Calculated properties

bare RuAl(110) surface, surface Ru atom (bonded to H, 6 Al and 4 Ru, and to C of the adsorbate; 0.1 Å above the adsorbate-free surface's top heavy atom) beside intact adsorbed C2H4, adsorbate coverage of 1.00 per nm² | r2SCAN ΔSCF on r2SCAN+rVV10 geometries (remark: its lab check passed, but had no case like this) | Ru 3d5/2 binding energy shift relative to the substrate peak: 0.04 eV | ΔBE_initial(Ru 3d5/2) vs. substrate peak: 0.15 eV | final-state relaxation term in BE(Ru 3d5/2) − BE(substrate Ru 3d5/2): -0.11 eV